Simulation summary

## amorphous In-Zn oxide (In:Zn = 5:1), O atom (neighbours Zn at 2.09 Å (which has 4 O), In at 2.11 Å (5 O), Zn at 2.15 Å (5 O), In at 2.17 Å (6 O)), defect-free, quenched sample 3
HSE06 ΔSCF on r2SCAN geometries results
remark: not checked against measurements; a learned potential made the glass
O 1s BE shift vs. mean O BE of the defect-free film: -0.22 eV

## rutile GeO2 (P42/mnm), vanadium (V, which isn't a vacancy) on Ge's site, charge -1, spin 1, about D2h symmetry, nucleus: O with 2 Ge at 1.84 Å and 1 V at 1.97 Å, 1.97 Å from the atom with the most spin, mean of 2 alike
DD-PBE0 on HSE06 geometries results
a_iso(¹⁷O): 4.52 MHz
anisotropic part b of the ¹⁷O hyperfine interaction (A∥ = a_iso + 2b): 0.79 MHz
oxygen-17 quadrupole coupling constant (QCC): 6.26 MHz
spin density integrated over the atom's Voronoi cell: 0.005 electrons

## β-Ga2O3 (C2/m), Pd on Ga's site, charge 0, spin 1/2, on the Ga site with 6 O at a mean 2.00 Å, about C1 symmetry, nucleus: O with 2 Ga at 1.84 to 1.95 Å and 1 Pd at 2.02 Å, 2.02 Å from the atom with the most spin
HSE06 results
p contribution to the site's PAW-sphere spin magnetisation: 0.023 electrons

## antipolar orthorhombic Pbca HfO₂ with cation fractions of 6.25% lanthanum and 6.25% tantalum, in-plane lattice fixed to the polar phase's (001) plane at +2% biaxial strain, most stable orientation of this phase, one Hf₂₈La₂Ta₂O₆₄ special quasirandom structure
HSE06 on r2SCAN+rVV10 geometries results
remark: not checked against measurements
HOMO offset relative to the polar Pca2_1 film, with levels aligned at the anions: 0.07 eV
anion-aligned conduction band edge, with the polar Pca21 film's conduction band edge as zero: -0.18 eV

## Ti₂CN (I4₁/amd, tetragonal), Ta diffusion by exchange with a vacancy, ordered compound, not a random alloy, X_Ti–V_Ti pair (X = migrating atom)
r2SCAN results
remark: not checked against measurements; activation energies built on it missed their lab check
diffusion barrier along [100]: 4.93 eV
upper bound on the migration barrier for three-dimensional diffusion: 5.61 eV
highest saddle-point energy for solute jumps, relative to the most stable solute–vacancy pair: 4.93 eV

## diamond-cubic Ge (Fd3̄m, cubic), complex of Ga on a lattice site and N on a lattice site, lowest-energy configuration for each charge state
HSE06 results
relaxation volume in charge state -2 with the Fermi level at the valence band maximum: -17.5 Å^3
relaxation volume at charge -2, Fermi level at the bottom of the conduction band: -33.9 Å^3
min. slope of formation energy vs. (001) biaxial tensile strain across orientational variants of the defect, q = -2, E_F = VBM: 90 meV/%
largest (most positive) strain derivative of the formation energy among defect orientations, (001) biaxial tension, charge state -2, Fermi level at the valence band maximum: 127 meV/%
strain derivative of the defect formation energy for uniaxial stress along [110] (tensile strain positive), charge state -2, E_F at the VBM, minimum over defect orientations: -24 meV/%
maximum strain derivative of the defect formation energy over orientations, uniaxial tension along [110], charge state -2, Fermi level at the VBM: 122 meV/%

## amorphous In-Ga-Zn oxide (In:Ga:Zn = 2:1:2), O atom (bonded to 2 In and 1 Ga; 3.25 Å from the defect) at an O vacancy with one H 3.5 Å away (charge -1; as H on metal; the missing O was bonded to 1 In, 1 Ga and 1 Zn; the metals nearest to the vacant site are Zn at 1.7 Å, In at 1.9 Å, In at 2.4 Å, Zn at 3.3 Å and In at 3.4 Å)
LAK on r2SCAN geometries results
remark: such values missed their lab check; a learned potential made the glass; it may ionize in a larger cell; metals trap two of the electrons, and in HSE06 such forms are almost never as stable as charge +1
¹⁷O quadrupolar coupling constant C_Q: 4.49 MHz

## zinc-blende GaP (F-43m), N on P's site next to Zn on Ga's site, charge -1, atom: N with 3 Ga at 2.01 Å and 1 Zn at 2.13 Å, part of the defect
PBEsol ΔSCF on r2SCAN geometries results
remark: such values missed their lab check; one k-point can split like atoms by about 0.3 eV
N 1s core-level shift with respect to N_P in the 0 charge state: -0.58 eV